Simulation summary

Calculations on a Ga atom (bonded to 4 O; 3.67 Å from the defect) at an O vacancy (charge +2; the missing O was bonded to 2 In and 2 Ga; nearest metals Ga at 2.4 Å, In at 2.5 Å, Ga at 2.6 Å, In at 2.9 Å and In at 3.6 Å) in amorphous In-Ga-Zn oxide (In:Ga:Zn = 2:3:1) with r2SCAN meta-GGA (remark: not checked against measurements; a learned potential made the glass; without the cell's charged background, about 0.2 eV higher per unit of positive charge; with the core hole its sign may differ) yield an initial-state Ga 1s binding-energy shift (relative to its element's mean in the defect-free film) of -0.32 eV and an initial-state Ga 1s binding-energy shift (relative to the same atom without the defect) of 0.25 eV.
With r2SCAN meta-GGA, we obtain for Zr migration by the vacancy mechanism in RuTi in Pm-3m (on Ti's site, paired with a vacancy of Ti) a Bader charge of Zr (at the transition state) of 1.53 e, a magnetic moment of Zr (at the transition state) of 0 μB, a relaxation volume (at the transition state) of 4.9 Å³, a shortest Zr-Ru distance (at the transition state) of 2.67 Å and a shortest Zr-Ti distance (at the transition state) of 3.09 Å.
With r2SCAN+rVV10, we obtain for the band of the O-H stretch of hydrogen-bonded OH bonded to Si (the lower in wavenumber of 2 such; one mode per cell) at the reacting site before the step O-H* + Si(nPr)(OMe)3 → O-Si(OMe)3* + C3H8 on amorphous SiO2 with 4.1 OH per nm² (1.5 nm² cell) (remark: such values missed their lab check in r2SCAN+rVV10; one small patch, and a learned potential made the glass; rough for a hydrogen-bonded group) an anharmonic wavenumber (Morse estimate) of 3197 cm-1.
With DLPNO-CCSD(T)/CBS//B3LYP-D4 plus ωB97M-V/SMD solvation, we obtain for the aqueous-phase reaction between S(O)2(OH)(OOH) and GeH(OH)2(GeH3) forming H2SO4 and GeH(OH)2(OGeH3) (undissociated molecules at 1 mol/L in pure water, no explicit solvent) (remark: checked against only a few measurements) a Gibbs energy of reaction at 25 °C of -401.2 kJ/mol.
Calculations on F on O's site next to N on O's site in α-Al2O3 in R-3c (charge -1, spin 1/2, about C1 symmetry, nucleus: O with 4 Al at 1.86 to 1.90 Å, 1.87 Å from the atom with the most spin) with DD-PBE0 on HSE06 geometries (remark: this charge is never the stable one) yield an isotropic ¹⁷O hyperfine coupling a of -109 MHz, an axial ¹⁷O hyperfine coupling b (A∥ = a + 2b) of -7.07 MHz and a net spin on the atom (in its Voronoi cell) of 0.063 electrons.
With HSE06 ΔSCF on r2SCAN geometries, we obtain for an O atom (neighbours Ga at 1.83 Å (which has 4 O), Ga at 1.84 Å (4 O), Zn at 1.94 Å (4 O); 2.24 Å from the defect) at an O vacancy holding one H (charge +1; as H on metal; the missing O was bonded to 2 Ga and 1 Zn; nearest metals Ga at 1.6 Å, Zn at 2.4 Å, Ga at 2.4 Å, Ga at 3.1 Å and Ga at 3.1 Å) in gallium zinc oxide (amorphous, 2 Ga per 1 Zn) (remark: not checked against measurements; a learned potential made the glass; without the cell's charged background, about 0.2 eV higher per unit of positive charge) a core-level O 1s binding-energy shift (relative to its element's mean in the defect-free film) of 0.36 eV.
Calculations on Co on the Al site in wurtzite AlN (charge +1, spin 5/2, about C3v symmetry, nucleus: N with 1 Co at 1.90 Å and 3 Al at 1.92 Å, 1.9 Å from the atom with the most spin, mean of 4 alike) with HSE06 hybrid DFT yield a principal ¹⁴N hyperfine value (smallest in size) of 3.99 MHz, a principal ¹⁴N hyperfine value (middle in size) of 4.05 MHz, a principal ¹⁴N hyperfine value (largest in size) of 9.90 MHz and a core-polarization part of the isotropic ¹⁴N hyperfine coupling of -3.86 MHz.
With r2SCAN+rVV10//rev-vdW-DF2, we obtain for the reaction CH3CH2I* → CH3CHI* + H* on Ru(0001) precovered with 5.9 Cl per nm² (1.02 nm² cell) (remark: the same calculation in rev-vdW-DF2 missed its lab check on clean surfaces' barriers; the barrier may be too high, as the path starts above the reactants' lowest state; the clean surface's value is doubtful) an energy of the transition state less that on the clean surface, both relative to the gas of 1.18 eV.
With HSE06 hybrid DFT, we obtain for Pt on the Ga site in wurtzite GaN in P63mc (charge -1, spin 1, about C3v symmetry, nucleus: Ga with 4 N at 1.90 to 1.96 Å, 3.42 Å from the atom with the most spin, mean of 3 alike) a quadrupole coupling eQVzz/h of ⁶⁹Ga of -12.6 MHz, a field-gradient asymmetry η of 0.09, a net spin on the atom (in its Voronoi cell) of 0.002 electrons, a net s spin on the atom (in its PAW sphere) of -0.002 electrons, a net p spin on the atom (in its PAW sphere) of -0.002 electrons and a net d spin on the atom (in its PAW sphere) of 0.003 electrons.
Calculations on an O atom (neighbours Ga at 1.79 Å (which has 4 O), Zn at 2.05 Å (4 O), In at 2.15 Å (5 O), Zn at 2.39 Å (4 O)) in amorphous In-Ga-Zn oxide (In:Ga:Zn = 1:1:2) (defect-free, quenched sample 7, 1 eV broadening, energy scale calibrated to ZnO's measured peak) with r2SCAN with a full core hole (remark: such values missed their lab check; a learned potential made the glass) yield an onset of the O K-edge absorption (where the cross-section reaches 0.25 Mb) of 531.48 eV, a centroid of the O K-edge absorption (over 528 to 548 eV) of 538.64 eV, a peak energy of the O K-edge absorption (1st of 3 peaks) of 532.8 eV, a peak energy of the O K-edge absorption (2nd of 3 peaks) of 534.8 eV and a peak energy of the O K-edge absorption (3rd of 3 peaks) of 538.5 eV.
With r2SCAN+rVV10, we obtain for the reaction SnCl3* → SnCl2* + Cl* (decomposition of an adsorbed fragment; the group's Cl moves to a surface Si atom that is three or more bonds from its site, and its Sn atom bonds to a surface Si atom that is three or more bonds from its site) at neighbouring atoms of two dimers in one row (Si-SnCl3 and Si-Cl) on otherwise clean Si(001)-(2×1) (2.36 nm² cell) (remark: the surface rearranged as it relaxed) a change in the cell's outward dipole (at the transition state, from the surface before the step) of 0.01 e Å, a Hirshfeld charge of the reacting Sn atom (at the transition state) of 0.38 e and a Hirshfeld charge of the reacting Cl atom (at the transition state) of -0.15 e.
With RPBE on r2SCAN+rVV10 geometries, we obtain for ferroelectric orthorhombic (Pca2_1) Hf0.5Zr0.5O2(111) sandwiched between short-circuited Pt(111) electrodes (6 cation planes thick, ordered alloy, fcc Pt strained to fit the film, abrupt single-domain model, polarization counted from cubic fluorite, with 1/2 O removed and 1/2 N added for each outermost cation at its top interface, at the top electrode) (remark: the same calculation in r2SCAN+rVV10 missed its lab check; an electrode reconstructed; includes any change in the interface's bonding) a change in the electron barrier on polarization switching (pointing away from the electrode minus toward it) of -0.13 eV.
Calculations on the aqueous equilibrium [Sn(H3SiO4)(H2O)4]⁺ + H3SiO4⁻ ⇌ [Sn(H3SiO4)2(H2O)2] + 2 H2O (ligand, in any protonation state: silicate) with PBE0-D3(BJ)/SMD//B3LYP-D4 with no outer waters (remark: the same calculation in ωB97M-V/SMD missed its lab check; the method's mean absolute error on like measurements is 10.0 log units) yield a log10 of the binding constant at 25 °C of 16.0.
Calculations on FE Hf0.5Zr0.5O2(001) (Pca2_1) between Si-terminated CoSi2(001) plates with no voltage across them (8 cation planes thick, ordered alloy, fluorite-type CoSi2 strained to fit the film, abrupt single-domain model, polarization counted from cubic fluorite, with 1/2 O removed and 1/2 N added for each outermost cation at its top interface, polarized away from the top interface) with RPBE on r2SCAN+rVV10 geometries (remark: the same calculation in HSE06 missed its lab check; the electrode is strained by up to 5.1%) yield an electron barrier (interface that the polarization points away from) of 1.35 eV, an electron barrier (interface that the polarization points toward) of 1.37 eV, a hole barrier (interface that the polarization points away from) of 2.78 eV and a hole barrier (interface that the polarization points toward) of 2.75 eV.
With HSE06 ΔSCF on r2SCAN+rVV10 geometries, we obtain for a C atom (in C8H20N2OTa; bonded to 3 H and C; C-C 1.52 Å) of the adsorbed product of the step O-Ta(NtBu)(NEt2)2* + H2O → O-Ta(NtBu)(NEt2)(OH)* + HNEt2 (earlier: Ta(NtBu)(NEt2)3 binds at O-H and loses NEt2 as HNEt2) on OH-terminated amorphous Ta2O5 (4.7 OH nm⁻²) (coverage 0.79 per nm²) (remark: its lab check passed, but had no case like this; one small patch, and a learned potential made the glass; the surface is metastable, as it has a lower form; the product may have lower forms) a core-level C 1s binding energy (from the vacuum level of the adsorbate-free surface, calibrated to one measured line) of 289.75 eV.
Calculations on Tc on In's site in bixbyite In2O3 in Ia-3 (on the In site with 6 O neighbours at a mean 2.18 Å, net spin 2 μB at charge +2 and 3 μB at charge +1, in a metastable form at charge +2) with r2SCAN meta-GGA (remark: this method missed its lab check) yield a transition level above valence band (+2/+1) of 0.43 eV and a transition level below conduction band (+2/+1) of 1.24 eV.
With r2SCAN+rVV10, we obtain for the band of the rock of CH3 bonded to N (mixed with the antisymmetric deformation of CH3 bonded to N; the highest in wavenumber of 3 such; 3 modes per cell) at the reacting site after the step Ge-H* + Hf(NMe2)4 → Ge-Hf(NMe2)3* + HNMe2 on H-terminated Ge(111) (one H per surface Ge atom) (1.2 nm² cell) (remark: the product may have lower forms) a harmonic wavenumber (intensity-weighted mean) of 1285 cm-1.
Calculations on S on the Cu site at the (112)[1-10] symmetric tilt grain boundary in θ-CuAl2 (substituting for Cu 0.3 Å from the boundary plane, one solute atom per 0.83 nm²) with r2SCAN meta-GGA (remark: not checked against measurements; the solute relaxes over 1 Å off that site) yield a segregation energy from its most stable form, off the lattice sites beside an empty Cu site, in bulk CuAl2 (negative if bound) of -0.99 eV.
With r2SCAN+rVV10, we obtain for a free-standing (110) film of 6 cation layers cut from tetragonal (P42/nmc) HfO2 (indexed on a 3.6 × 3.6 × 5.2 Å cell, 1×2 cell, bare, held to its symmetry) (remark: not checked against measurements; keeps its phase only while its symmetry is held) an energy above the lowest structure found for this film of 169 meV per cation.
Calculations on an O atom (bonded to 1 Ga and 3 Zn; 3.21 Å from the defect) at interstitial H (charge -1; as H on metal; nearest metals Zn at 1.6 Å, Ga at 2.6 Å, Zn at 2.7 Å, Zn at 3.0 Å and Ga at 3.0 Å) in gallium zinc oxide (amorphous, 1 Ga per 5 Zn) with LAK on r2SCAN geometries (remark: such values missed their lab check; a learned potential made the glass; usually not the lowest form at this charge; includes a lasting rearrangement of the glass) yield a quadrupole coupling C_Q of ¹⁷O of -1.47 MHz.
Calculations on Ca on the Ti site in titanium nitride (Ti2N) in P42/mnm with RPBE on r2SCAN geometries (remark: not checked against measurements) yield a solution energy (against bulk Ca and bulk Ti) of 2.95 eV.
With r2SCAN meta-GGA, we obtain for substitutional Nb on the Si site at the C core of the basal 90° Shockley partial dislocation in SiC in P63mc (4H polytype, Burgers vector 1/3⟨1-100⟩, line along ⟨11-20⟩, glide plane (0001), core structure: glide set, with the single-period reconstruction, one defect per 12.3 Å of line) (remark: this method missed its lab check in Si) a binding energy to the dislocation (positive if they attract, Fermi level 0.51 eV above the valence band) of 1.46 eV and a binding energy to the dislocation (positive if they attract, Fermi level 2.07 eV above the valence band) of 3.09 eV.
With r2SCAN+rVV10, we obtain for pyridine adsorbed on GaAs(110), with one OH on each top Ga and one H on each top As (coverage 0.74 per nm², intact) (remark: the surface is metastable, as it has a lower form) a net Bader charge on the adsorbate of 0.04 e and a vacuum level shift on adsorption of -0.15 eV.
Calculations on the oxidation of the Si–Si bond in the silicon cluster model SiH2(OH)-SiH3 by ClO⁻ in aqueous solution (3 further explicit waters, etchant at 1 mol/L, an alternative to the lowest path found, multistep oxidation) with DLPNO-CCSD(T)/CBS//B3LYP-D4 plus ωB97M-V/SMD solvation (remark: this method missed its lab check; only the oxidant's O transfer was searched, and its Cl transfer may be much faster) yield a Gibbs energy barrier at 25 °C (largest rise from the reactants or any minimum reached first) of 44.3 kJ/mol.